Compound & System & Theory & Remark & O 1s core-level binding energy shift relative to the O average in the defect-free film [eV] \\
\hline
a-In-Zn-O (cation ratio In:Zn = 1:1) & O atom (of a hydroxyl; neighbours Zn at 2.07 Å (which has 4 O), Zn at 2.07 Å (4 O), Zn at 2.07 Å (4 O); H at 0.987 Å; 0.99 Å from the defect) at interstitial H (charge +1; as a hydroxyl; nearest metals Zn at 2.3 Å, Zn at 2.3 Å, Zn at 2.6 Å, Zn at 2.9 Å and In at 3.0 Å) & HSE06 ΔSCF on r2SCAN geometries & a learned potential made the glass; without the cell's charged background, about 0.2 eV higher per unit of positive charge & 1.53 \\